Q: What does r2SCAN+rVV10 give for SiMe3(OEt) adsorbed on hydroxylated α-Al2O3(0001), with 15.3 bridging OH per nm² (intact molecule, surface coverage 0.73 nm^-2)?
A: The E_def,surf is 0.04 eV, the ΔE_def of the adsorbate is 0.06 eV, the interaction energy between the distorted adsorbate and distorted surface is -0.92 eV and the nonlocal correlation contribution to the adsorption energy (dispersion) is -0.44 eV.

Task: estimate the r2SCAN+rVV10 result for ZrCp(NMe2)3 adsorbed on β-Si3N4(0001) with 6.0 NH2 and 6.0 NH per nm² (intact molecule, surface coverage 0.67 nm^-2).
Answer: E_def,surf 0.02 eV, ΔE_def of the adsorbate 0.09 eV, interaction energy between the distorted adsorbate and distorted surface -1.04 eV and nonlocal correlation contribution to the adsorption energy (dispersion) -0.60 eV

Q: What does r2SCAN+rVV10 give for TiBr₄ on α-cristobalite SiO₂(101) with 2.4 trimethylsiloxy and 2.4 OH groups per nm² (intact molecule, surface coverage 0.61 nm^-2) (remark: distant slab atoms move, so it may depend on the cell's size; one of several forms of this termination)?
A: The E_def,surf is 0.42 eV, the ΔE_def of the adsorbate is 0.56 eV, the interaction energy between the distorted adsorbate and distorted surface is -1.54 eV, the nonlocal correlation contribution to the adsorption energy (dispersion) is -0.75 eV, the ZPE change on adsorption is 0.02 eV and the highest harmonic wavenumber of the adsorbate is 377 cm⁻¹.

Task: estimate the r2SCAN+rVV10 result for atomic H adsorbed on amorphous HfO2 with 6.7 F per nm² (coverage 0.84 per nm²) (remark: one small patch, and a learned potential made the glass; the surface is metastable, as it has a lower form).
Answer: E_def,surf 1.67 eV, interaction energy between the distorted adsorbate and distorted surface -2.52 eV, nonlocal correlation contribution to the adsorption energy (dispersion) -0.07 eV, ZPE change on adsorption 0.31 eV and highest harmonic wavenumber of the adsorbate 3685 cm⁻¹